Crystal; Space group; Case; Theory; Remark; Result
monoclinic ordered Ge0.75Si0.25O2; P2/m; (100) in-plane biaxial strain of +2%, no out-of-plane cell relaxation; revTPSS; -; "harmonic mean of the directional hole effective masses 1.383 m_e; strain energy 13.20 meV atom⁻¹; mean biaxial stress (tension positive) 11.43 GPa"
tetragonal ZrSiO4; P-421m; under 2.5 GPa pressure; r²SCAN; -; harmonic mean of the directional hole effective masses 2.198 m_e
Rb2AgTaS4; Fddd; -; r²SCAN; -; harmonic mean of the directional hole effective masses 1.542 m_e
rhombohedral ordered Na0.5Li0.5TaO3; R3; -; WC; doubtful; harmonic mean of the directional hole effective masses 2.165 m_e